Computed values

formula  case  functional  remark  isotropic hyperfine parameter a for ⁴⁷Ti [MHz]  dipolar hyperfine constant T for ⁴⁷Ti (A∥ = a<sub>iso</sub> + 2T) [MHz]
rutile TiO<sub>2</sub>  Ag<sub>Ti</sub> center, charge 0, spin 1/2, about D2h symmetry, nucleus: Ti with 6 O at 1.90 to 2.01 Å, 3.6 Å from the atom with the most spin, mean of 4 alike  PBEsol on HSE06 geometries  hardly checked against measurements for such a metal; this charge is never the stable one  0.43  -0.71